gaseous ZnMeCl, name: chloro(methyl)zinc
functional: ωB97X-D3(BJ)
ZPE: 1.006 eV
minimum harmonic frequency ω_min: 123 cm-1
ω_max (harmonic): 3153 cm-1

1,2,4-triazole adsorbed on Si(100)-(2×1), with one H on each dimer atom, molecular adsorption, coverage 0.85 nm⁻²
functional: r2SCAN+rVV10
minimum non-bonding separation of adsorbate N from surface Si: 3.46 angstrom
maximum change in C–N bond length upon adsorption: -0.002 angstrom
largest Δr(N–N) upon adsorption: 0.001 angstrom
maximum change in C–H bond length upon adsorption: 0.000 angstrom

gas-phase formation of SnHCl and AlH2Cl from SnCl2 and AlH3 via ligand exchange
functional: ωB97X-D3(BJ)
length of the first reactant's tin–chlorine bond undergoing reaction: 2.35 angstrom
Mayer's bond order for the reacting tin-chlorine bond in the first-listed reactant: 1.01
Hirshfeld charge of Sn in the first reactant: 0.49 e
bond distance d(Al–H) (reactant 2, reacting bond): 1.59 angstrom
MBO(Al–H) for the reacting bond in the second reactant: 0.95
q(Al) (Hirshfeld, second reactant): 0.49 e

Zr(OEt)4 adsorbed on bare Cu(111), molecular adsorption, coverage 0.67 nm⁻²
functional: r2SCAN+rVV10
remark: this method missed its lab check; counts from the monomer, though the vapour can be largely dimers
adsorption energy, negative when adsorption is favourable: -1.85 eV

hydroxylated monoclinic HfO2 (-111) facet with 2.3 terminal OH and 2.3 μ-OH groups per nm², C atom (in C11H13Hf; bonded to 3 H and Hf) of the adsorbed product of the step O-H* + HfCp2Me2 → O-Hf(C5H5)2Me* + CH4, θ = 0.76 nm⁻²
functional: r2SCAN+rVV10
remark: the product may have lower forms
min. C-H bond distance: 1.09 angstrom
length of the longest carbon–hydrogen bond: 1.10 angstrom
interatomic distance between bonded C and Hf atoms: 2.27 angstrom
Δz above the uppermost heavy atom of the adsorbate-free surface: 1.1 angstrom

one Fe adatom on free-standing monolayer h-BN with a four-atom hole (one N and its three neighbours) whose 6 rim atoms each carry one H
functional: r2SCAN+rVV10
remark: not checked against measurements
out-of-plane migration barrier through the layer from the landing site: 0.74 eV

R3m-phase InGaZnO4 doped on the Zn site at W/(W + Zn) = 25 at.% (3.1×10²¹ W atoms/cm³), crystalline, Ga and Zn in distinct layers, ordered neutral dopants, lattice constants fixed at pristine r2SCAN values, dopant site symmetry m, SOC neglected
functional: LAK on r2SCAN geometries
remark: not checked against measurements; another form is close in energy, and other methods may prefer it; its carriers are neither clearly free nor bound; the valence band edge is ill-defined
mean energy of the minority-spin W d level in the conduction band (above the valence band edge): 5.37 eV
bottom of the minority-spin W d level in the conduction band (above the valence band edge): 4.75 eV
top of the minority-spin W d level in the conduction band (above the valence band edge): 6.05 eV
minority-spin W d-level occupancy in the CB: 0.0 %
share on W of the minority-spin W d level in the conduction band: 55 %

gaseous WS, name: tungsten monosulfide
functional: ωB97M-V//ωB97X-D3(BJ)
remark: a ground state's spin is unsure
cation relaxation energy (E_relaxed − E_neutral geometry): -0.01 eV
E(anion, optimized) − E(anion, neutral geometry): -0.12 eV

Ca and Hf co-doped wurtzite AlN (16.7% and 16.7% of cation sites, respectively), (0001) film, equibiaxial strain -3%, one SQS realization, cell contents Al32Ca8Hf8N48
functional: DFT-r2SCAN
remark: the same calculation in r2SCAN+rVV10 missed its lab check
k_t^2: 3.1 %

4H-SiC, F-C pair (F_C–C_Si), 4H structure, charge state +3, at the silicon site coordinated by 4 C at 1.88 to 1.89 Å and the carbon site coordinated by 4 Si at 1.88 to 1.90 Å
functional: DFT-r2SCAN
Bader partial charge q on one carbon atom lying 1.3 Å from the defect center: 0.01 e
Bader partial charge q on one carbon atom lying 2.0 Å from the defect center: -1.81 e
q_Bader(C) averaged over 2 atoms 2.1 Å from the defect center: -1.78 e
q_Bader(Si) averaged over 2 atoms 2.6 Å from the defect center: 2.77 e
Bader partial charge q on one silicon atom lying 2.8 Å from the defect center: 2.67 e
q_Bader(C) averaged over 4 atoms 3.2 Å from the defect center: -2.71 e

adsorbate-free Ru(0001), C atom (bonded to 2 H, C and I) of intact adsorbed EtI, θ = 0.99 nm⁻²
functional: r2SCAN ΔSCF on r2SCAN+rVV10 geometries
remark: its lab check passed, but had no case like this; at best metastable, as a reacted form is lower
C 1s core-electron binding energy (CEBE) from E_F on a scale anchored to one measured line: 283.91 eV

wurtzite GaN with 8.33% Sc on the cation sublattice, (0001) film, equibiaxial strain +1%, one SQS realization, cell contents Ga44Sc4N48
functional: DFT-r2SCAN
remark: not checked against measurements
static dielectric constant perpendicular to c at fixed strain: 10.19
ε_33^S (static): 11.41

Ti substituting for Ru at the coincidence interface of RuAl(110) with Ti-terminated TiN(111), most energetically favourable site, 1 impurity atom per 1.64 nm², cell matching 13:21, misorientation 11.3°, strain on TiN 1.7%/-1.2%
functional: DFT-r2SCAN
remark: an idealized interface, with no sites tried inside the TiN
nearest Ru neighbor distance of the Ti solute: 2.56 angstrom
nearest Al neighbor distance of the Ti solute: 2.65 angstrom
Ti solute charge from Bader analysis: 1.22 e
Voronoi polyhedral volume of the Ti solute atom: 14.3 Å3

F on O's site in amorphous In-Zn oxide (In:Zn = 2:1)
functional: DD-PBE0
remark: a learned potential made the glass; not checked against measurements; the sites that gave a value needn't be typical
standard deviation across sites of the reaction energy ΔE for V_O (q = 0) + ½F2 → filled vacancy (q = +1) at E_F = E_CBM: 0.59 eV

gas-phase reaction GeEt4 + NH3 → GeEt3(NH2) + C2H6
functional: transition-state theory on ωB97M-V//PBE0-D3(BJ)
remark: not checked against measurements; the barrier from the reactants' complex may be much higher
decadic logarithm of the rate per molecule (s⁻¹) at T = 200 °C with 100 Pa of the co-reactant: -23.1
decadic logarithm of the rate per molecule (s⁻¹) at T = 300 °C with 100 Pa of the co-reactant: -18.5
decadic logarithm of the rate per molecule (s⁻¹) at T = 400 °C with 100 Pa of the co-reactant: -15.3

amorphous In-Ga-Zn oxide (In:Ga:Zn = 1:1:2), O atom (of a hydroxyl; neighbours Ga at 1.93 Å (which has 4 O), Zn at 2.06 Å (4 O), Zn at 2.23 Å (5 O); H at 0.995 Å; 0.99 Å from the defect) at an O vacancy holding two H (charge +2; as one H on metal and a hydroxyl; the missing O was bonded to 1 In, 1 Ga and 2 Zn; nearest metals In at 2.0 Å, Zn at 2.2 Å, Zn at 2.4 Å, Ga at 2.6 Å and Zn at 3.5 Å)
functional: LAK ΔSCF on r2SCAN geometries
remark: a learned potential made the glass; includes a lasting rearrangement of the glass; without the cell's charged background, about 0.2 eV higher per unit of positive charge
ΔE_B(O 1s) with respect to the pristine-film O average: 1.92 eV